Simulation summary

ωB97X-D3(BJ) predicts that the gas-phase oxygen transfer NbHCp2 + N2O → NbH(O)Cp2 + N2 has an entropy of the singlet transition state relative to the separated reactants at 298 K and 1 bar of -166.4 J/(mol K) and a zero-point vibrational energy contribution to the enthalpy of activation from separated reactants along the singlet path of 3.5 kJ/mol.
ωB97X-D3(BJ) gives the reaction of TaI5 with CH3CH2OH to form Ta(CH3CH2O)I4 and HI in the gas phase an entropy of the singlet transition state relative to the separated reactants at 298 K and 1 bar of -166.5 J/(mol K) and a zero-point vibrational energy contribution to the enthalpy of activation from separated reactants along the singlet path of -12.8 kJ/mol.
ωB97X-D3(BJ) gives the gas-phase reaction of Ru(CH2CHCH2)2(COD) and SiH2Cl2 yielding Ru(CH2CHCH2)(COD)Cl and SiH2ClCH2CHCH2 (cod: 1,5-cyclooctadiene) an entropy of the singlet transition state relative to the separated reactants at 298 K and 1 bar of -175.2 J/(mol K) and a zero-point vibrational energy contribution to the enthalpy of activation from separated reactants along the singlet path of 0.5 kJ/mol.
ωB97X-D3(BJ) gives the gas-phase reaction of RhCl(CO) with HF giving the oxidative-addition product RhHClF(CO) an entropy of the singlet transition state relative to the separated reactants at 298 K and 1 bar of -129.8 J/(mol K) and a zero-point vibrational energy contribution to the enthalpy of activation from separated reactants along the singlet path of -0.8 kJ/mol.
ωB97X-D3(BJ) gives the gas-phase oxidative addition Rh(hfac)(CO) + CH3CH2I → Rh(C2H5)(hfac)I(CO), hfac = 1,1,1,5,5,5-hexafluoropentane-2,4-dionate (hfac: hexafluoroacetylacetonate) an entropy of the singlet transition state relative to the separated reactants at 298 K and 1 bar of -185.7 J/(mol K) and a zero-point vibrational energy contribution to the enthalpy of activation from separated reactants along the singlet path of 0.2 kJ/mol.
ωB97X-D3(BJ) predicts that the exchange reaction TaHF4(g) + SiH4(g) → TaH2F3(g) + SiH3F(g) has an entropy of the singlet transition state relative to the separated reactants at 298 K and 1 bar of -142.9 J/(mol K) and a zero-point vibrational energy contribution to the enthalpy of activation from separated reactants along the singlet path of 8.2 kJ/mol.
ωB97X-D3(BJ) predicts that the reaction of SiH2I2 with PH3 to form PH2SiH2I and HI in the gas phase has an entropy of the singlet transition state relative to the separated reactants at 298 K and 1 bar of -140.2 J/(mol K) and a zero-point vibrational energy contribution to the enthalpy of activation from separated reactants along the singlet path of -0.8 kJ/mol.
ωB97X-D3(BJ) gives the gas-phase abstraction Ru(acac)2(CO)2 + CH3 → Ru(CH3C(O)CHC(CH2)O)(acac)(CO)2 + CH4 (acac: acetylacetonate) an entropy of the doublet transition state relative to the separated reactants at 298 K and 1 bar of -141.3 J/(mol K) and a zero-point energy of the doublet transition state relative to the separated reactants of -1.7 kJ/mol.
ωB97X-D3(BJ) predicts that the gas-phase protolysis WCl2F4 + HCl → WCl3F3 + HF has an entropy of the singlet transition state relative to the separated reactants at 298 K and 1 bar of -143.1 J/(mol K) and a zero-point vibrational energy contribution to the enthalpy of activation from separated reactants along the singlet path of 2.1 kJ/mol.
ωB97X-D3(BJ) gives the exchange reaction HfH(CH3O)3(g) + AlH3(g) → HfH2(CH3O)2(g) + AlH2(CH3O)(g) an entropy of the singlet transition state relative to the separated reactants at 298 K and 1 bar of -160.8 J/(mol K) and a zero-point vibrational energy contribution to the enthalpy of activation from separated reactants along the singlet path of 13.8 kJ/mol.
ωB97X-D3(BJ) predicts that the gas-phase protolysis Pt(MeCp)(CH3)3 + CH3SH → Pt(CH3S)(MeCp)(CH3)2 + CH4 has an entropy of the singlet transition state relative to the separated reactants at 298 K and 1 bar of -174.3 J/(mol K) and a zero-point vibrational energy contribution to the enthalpy of activation from separated reactants along the singlet path of -4.2 kJ/mol.
ωB97X-D3(BJ) gives the reaction of AlH(CH3)2 with PH3 to form AlH(CH3)(PH2) and CH4 in the gas phase an entropy of the singlet transition state relative to the separated reactants at 298 K and 1 bar of -151.9 J/(mol K) and a zero-point vibrational energy contribution to the enthalpy of activation from separated reactants along the singlet path of 3.8 kJ/mol.
ωB97X-D3(BJ) predicts that the gas-phase abstraction Ti(CH3)2Cp2 + H → Ti(CH2)(CH3)Cp2 + H2 has an entropy of the doublet transition state relative to the separated reactants at 298 K and 1 bar of -94.6 J/(mol K) and a zero-point energy of the doublet transition state relative to the separated reactants of -4.9 kJ/mol.
ωB97X-D3(BJ) predicts that the gas-phase insertion Ti(CH3)2Cp2 + SiCl2 → Ti(SiCl2CH3)(CH3)Cp2 has an entropy of the singlet transition state relative to the separated reactants at 298 K and 1 bar of -174.7 J/(mol K) and a zero-point vibrational energy contribution to the enthalpy of activation from separated reactants along the singlet path of 2.7 kJ/mol.
ωB97X-D3(BJ) gives the gas-phase protolysis Co(CH2CHCH2)(CO)3 + H2O2 → Co(OOH)(CO)3 + CH3CHCH2 an entropy of the singlet transition state relative to the separated reactants at 298 K and 1 bar of -164.5 J/(mol K) and a zero-point vibrational energy contribution to the enthalpy of activation from separated reactants along the singlet path of -9.2 kJ/mol.
ωB97X-D3(BJ) predicts that the gas-phase ligand exchange Ti(N(CH3)2)3Cp + Si2H6 → TiH(N(CH3)2)2Cp + CH3N(CH3)SiH2SiH3 has an entropy of the singlet transition state relative to the separated reactants at 298 K and 1 bar of -206.0 J/(mol K) and a zero-point vibrational energy contribution to the enthalpy of activation from separated reactants along the singlet path of 12.5 kJ/mol.